{"formula": "ordered Hf0.75Zr0.25O2", "sg": "No. 121", "case": "neutral antisite Hf on the Zr sublattice, 48 atoms/cell", "xc": "r2SCAN meta-GGA", "average outward movement of the atoms coordinating the defect site [Å]": -0.012, "maximum host-atom displacement [Å]": 0.012}
{"formula": "zinc-blende AlAs", "experimental value": "band gap 2.16 eV (approximate)", "xc": "WC", "computed band gap [eV]": 1.39}
{"formula": "ordered MoSi0.5Ge0.5", "case": "(100)-oriented slab, thickness of about 10 Å, with substitution of the outermost Mo by V", "xc": "DFT (PBEsol)", "density of states N(E) averaged over approximately EF ± 0.2 eV [states/eV per atom]": 0.812}
{"formula": "Na2NBr", "sg": "P-6m2", "case": "O substituting for N, 1 in 8", "xc": "r2SCAN meta-GGA", "density of states N(E) averaged over approximately EF ± 0.4 eV [states/eV per atom]": 0.318}
{"formula": "ScCoTeSe", "sg": "P3m1", "xc": "DFT-LDA", "density of states N(E) averaged over approximately EF ± 0.2 eV [states/eV per atom]": 0.767, "average Fermi velocity [10⁵ m/s]": 2.984}
{"formula": "MgPbSSe", "sg": "R3m", "xc": "DFT-LDA", "remark": "doubtful: it includes the strain energy of another functional's geometry", "enthalpy of formation [eV per atom]": -0.95}
{"formula": "Ta3WN4", "sg": "No. 187", "case": "neutral antisite Ta on the W sublattice, 32 atoms/cell", "xc": "r2SCAN meta-GGA", "average outward movement of the atoms coordinating the defect site [Å]": 0.002, "maximum host-atom displacement [Å]": 0.016}
{"formula": "(010)-oriented MnP-type NiSi surface", "case": "10.2 Å slab", "xc": "DFT (PBE)", "mean NN distance [Å]": 2.269, "slab thickness between the outermost nuclei [Å]": 8.324, "minimum atomic pair distance r_min [Å]": 2.247}